NbMoAs₄ (C2/m), (100) surface, 12.6 Å slab
functional: PBE
surface energy: 0.2 J/m2

In₃PAsSb (Imm2), (010) surface, 4.4 Å slab
functional: MACE-MPA-0 (machine-learned potential)
surface energy: 0.4 J/m2

In₄O₃Te₃ (Cm), (010) surface, 4.2 Å slab
functional: PET-MAD-S 1.6 (machine-learned potential)
surface energy: 0.3 J/m2

HfMoN₂ (P-6m2), (11-20) surface, 6.0 Å slab
functional: SevenNet-l3i5 (machine-learned potential)
surface energy: 1.7 J/m2

CoFe (P-6m2), (11-20) surface, 7.5 Å film
functional: PET-OMat-S (machine-learned potential)
remark: not the ground state
surface energy: 2.2 J/m2

face-centered cubic ruthenium, (001) surface, 21.0 Å slab
functional: LDA
remark: doubtful: it includes the strain energy of another functional's geometry
surface energy: 3.5 J/m2

RhPt (P4/mmm), (110) surface, 5.8 Å slab
functional: PBE
remark: doubtful: it includes the strain energy of another functional's geometry
surface energy: 2.1 J/m2

TiCoCuAl (Pmm2), (110) surface, 6.5 Å slab
functional: PBEsol
surface energy: 1.7 J/m2

Sc₂InN₃ (C2/m), (100) surface, 9.6 Å slab
functional: PBEsol
surface energy: 2.2 J/m2

wurtzite mercury selenide, (11-20) surface, 6.5 Å slab
functional: PBEsol
surface energy: 0.2 J/m2

rock-salt CsCl (Fm-3m), (001) surface, 6.9 Å film
functional: PBE
surface energy: 0.1 J/m2

NbPSe (Immm), (001) surface, 12.4 Å film
functional: LDA
remark: doubtful: it includes the strain energy of another functional's geometry
surface energy: 1.3 J/m2